{"compound": "Cu2ZnIn2S5", "space_group": "I-42d", "method": "HSE06", "calculated direct band gap [eV]": 1.49}
{"compound": "AgHg2InSe4", "space_group": "I-4", "method": "r2SCAN+rVV10", "V/N [A^3/atom]": 28.3}
{"compound": "In8TiSi7O28(100)", "space_group": "Cm", "method": "r2SCAN", "surface formation energy [J m⁻²]": 1.20}
{"compound": "wadsleyite (dimagnesium silicate)", "space_group": "Imma", "method": "r2SCAN+rVV10", "magnetic moment [μ_B/atom]": 0.00}